Computed values

NiWAs2 (space group P63/mmc, No. 194) by PET-OMat-S (machine-learned potential) => bulk modulus B 156 GPa
ytterbium oxysulfide (space group P-3m1, No. 164), under an applied pressure of 3 GPa by DFT (PBEsol) => bulk modulus B 154 GPa
CaLa2PbO6 (space group R-3, No. 148) by HSE06 hybrid DFT => bulk modulus B 90 GPa
Sr2TeCl2 (space group R-3m, No. 166), lattice parameters set to Sr2TeBr2 values by r²SCAN+D3(BJ) => bulk modulus B 6 GPa
MgCd3Zn2S6 (space group P3m1) by PET-OMAD-S+D3(BJ) (machine-learned potential) => bulk modulus B 68 GPa
Ti9Cd3CN2 (space group P-3m1) by MACE-MPA-0 (machine-learned potential) => bulk modulus B 132 GPa
Al4NPAs2 (space group P-4m2, No. 115) by PET-MAD-S 1.6 (machine-learned potential) => bulk modulus B 88 GPa
Ag2TiN2 (space group P-3m1, No. 164) by DFT (PBEsol) => bulk modulus B 168 GPa
ZrTi2Ta6 (space group C2/m, No. 12) by DFT (PBEsol) => bulk modulus B 167 GPa
NbRh (space group P4/mmm, No. 123) by r2SCAN meta-GGA => bulk modulus B 238 GPa
BiPbF7 (space group P-1) by rVV10 => bulk modulus B 26 GPa
Be4RuGe (space group F-43m, No. 216) by optPBE-vdW => bulk modulus B 156 GPa
CrFe5Cu2 (space group I4/mmm, No. 139) by DFT (PBEsol) (remark: doubtful) => bulk modulus B 202 GPa
MgPb3S4 (space group R-3m, No. 166) by r2SCAN meta-GGA => bulk modulus B 62 GPa
AlGeS3 (space group P-31m, No. 162) by rev-vdW-DF2 => bulk modulus B 39 GPa
HfPb (space group Cmcm, No. 63) by DFT (PBEsol) => bulk modulus B 98 GPa
KAuCdSe2 (space group P2/c, No. 13) by DFT (PBEsol) => bulk modulus B 21 GPa
Ti4IrNi3 (space group R-3m, No. 166) by DFT (PBEsol) => bulk modulus B 190 GPa
SrCaCuP2 (space group Cmc21) by PET-MAD-S 1.6 (machine-learned potential) => bulk modulus B 56 GPa
CoRh6Ag (space group P4/mmm, No. 123) by PET-OMat-S (machine-learned potential) (remark: not the ground state) => bulk modulus B 195 GPa
Ga2AlSb2As (space group C2221, No. 20) by DFT (PBEsol) => bulk modulus B 58 GPa
MgNiZn10 (space group Imm2, No. 44) by PET-OMat-S (machine-learned potential) => bulk modulus B 79 GPa
Pt5InGe (space group P4/mmm) by HSE06 hybrid DFT => bulk modulus B 212 GPa
Ba2Zn2AsSbF2 (space group P4mm, No. 99) by DFT (PBEsol) => bulk modulus B 51 GPa